First-principles data

* carborundum (SiC) (space group C2/m, monoclinic), (100) face, 14.9 Å thin film: non-SCC DFTB (tight binding) surface energy 0.88 J/m2; vs measured: SiC (hexagonal, P63mc): mean surface energy 3 J/m²
* ZrTiInN (space group P-6m2, hexagonal), (11-20) face, 4.8 Å thin film: SevenNet-0 (machine-learned potential) surface energy 1.46 J/m2